Simulation summary

Formula, Space group, System, Method, Softest optical mode frequency at q = 0 (negative if unstable) [cm⁻¹]
Mg2AsI, R3m, -1.5% biaxial strain in the (0001) plane, PBEsol, 37.71